Simulation summary

With rVV10, we obtain for As substituting for Bi in Sr3Bi2Se6 [R-3m] (1 in 6) an energy of substitution of 0.93 eV.

Calculations on Cd<sub>Pb</sub> (6-fold site) in minium (red lead) (1 in 12) with DSH (remark: doubtful: the moment doesn't fit the electron count, so bands are partly filled on this k-mesh) yield a calculated largest energy gap near the Fermi level of 1.717 eV, a calculated energy gap between occupied and unoccupied states of 0.000 eV, a M<sub>tot</sub> per cell of 1 Bohr magnetons and a maximum spin magnetic moment on a single atom of 0.103 Bohr magnetons. When undoped Pb3O4 (red lead, P42/mbc) is measured, the band gap is 2.25 eV.

Calculations on the (11-20) face of PdBaO<sub>3</sub> [#186] (11.3 Å film) with DFT (PBEsol) yield an electron affinity χ of 3.75 eV.

Calculations on the (10-10) face of GaPdMg [#189] (8.5 Å film) with DFT (PBEsol) yield an electron work function of 4.27 eV.

With DFT (PBEsol), we obtain for the (100) face of AgCuS (silver copper sulfide) [#62] (4.0 Å film) an ionization energy of 3.51 eV.

With DFT (r2SCAN), we obtain for neutral Ni<sub>S</sub> in NiAgSO<sub>4</sub>F [#2] (32-atom cell) a mean outward relaxation of the nearest neighbours around the defect of 0.287 Å and a maximum change in position of a host atom of 0.630 Å.

Calculations on the (001) face of Mo<sub>8</sub>WNb<sub>3</sub> [#71] (9.5 Å film) with DFT (PBEsol) yield an electron work function of 4.17 eV.

With HSEsol, we obtain for S<sub>Cl</sub> (4-fold site) in KCdCl<sub>3</sub> (potassium cadmium trichloride) [#74] (1 in 18) a calculated largest energy gap near the Fermi level of 1.858 eV, a calculated energy gap between occupied and unoccupied states of 1.858 eV, a M<sub>tot</sub> per cell of 1 Bohr magnetons and a maximum spin magnetic moment on a single atom of 0.696 Bohr magnetons.